[optPBE-vdW] Ca3Ni7Zn2 (C2/m), substitutional copper on the zinc site (Cu_Zn), 1 of 6 replaced: density of states within about 0.4 eV of the Fermi energy = 0.754 states/eV per atom
[hybrid DFT (HSE06)] MgPt3 (Cmmm), substitutional cadmium on the magnesium site (Cd_Mg), 1 of 8 replaced: density of states within about 0.4 eV of the Fermi energy = 0.540 states/eV per atom
[r²SCAN+SOC] ordered Hf0.75Ti0.25Bi (Pmmn): density of states within about 0.4 eV of the Fermi energy = 0.704 states/eV per atom
[DFT (PBEsol)] Ca2Rh4AlSi3 (C222), Sb substituting for Si (4-fold site), 1 in 9 (remark: doubtful: it relaxed to a cell whose proportions differ from the given one's by over 8%): density of states within about 0.4 eV of the Fermi energy = 0.439 states/eV per atom
[r²SCAN+rVV10] K2PdNiH6 (P-3m1), substitutional aluminum on the nickel site (Al_Ni), 1 of 6 replaced: density of states within about 0.4 eV of the Fermi energy = 0.119 states/eV per atom, spin polarization P close to the Fermi level = -13.31 %
[r²SCAN+D3(BJ)-ATM] Sc2InS4 (I41/amd): density of states within about 0.4 eV of the Fermi energy = 0.401 states/eV per atom
[DFT (PBEsol)] TiMn2S6, neutral vacant sulfur site (Va_S) (next to 2 Mn and 1 Ti) in a sheet, 27-atom simulation cell (remark: doubtful: the moment doesn't fit the electron count, so bands are partly filled on this k-mesh): density of states within about 0.4 eV of the Fermi energy = 0.435 states/eV per atom, spin polarization P close to the Fermi level = -21.87 %, net spin magnetisation per cell = 14.35 μB, maximum atom-resolved spin moment = 2.618 μB
[hybrid DFT (HSE06)] MgAu6Ag (P-6m2), neutral vacant gold site (Va_Au) (site 1 of 2), 24-atom simulation cell: density of states within about 0.4 eV of the Fermi energy = 0.227 states/eV per atom
[SOGGA] K2N2F (P-1), substitutional phosphorus on the nitrogen site (P_N), 1 of 14 replaced: density of states within about 0.4 eV of the Fermi energy = 0.373 states/eV per atom
[DFT (r2SCAN)] Nb5Se4 (I4/m), Pt substituting for Nb (12-fold site), 6.67% Pt: density of states within about 0.4 eV of the Fermi energy = 0.507 states/eV per atom
[r²SCAN+D3(BJ)-ATM+SOC] CaScZn4 (F-43m), substitutional aluminum on the zinc site (Al_Zn), 1 of 16 replaced: density of states within about 0.4 eV of the Fermi energy = 0.475 states/eV per atom
[SOGGA] YbAs (Fm-3m): density of states within about 0.4 eV of the Fermi energy = 0.120 states/eV per atom